Computed values

crystal	system	functional	remark	furthest extent of the film's oxygen beyond its last cation layer towards the electrode [Å]
short-circuited Ru(0001)/HfO2(111)/Ru(0001) capacitor with a polar Pca2_1 film	6 cation planes thick, hcp Ru strained to fit the film, abrupt single-domain model, polarization counted from cubic fluorite, with 1/2 O removed and 1/2 F added for each outermost cation at its top interface, polarized away from the top interface, at the interface that the polarization points away from	r2SCAN+rVV10	not checked against measurements	0.82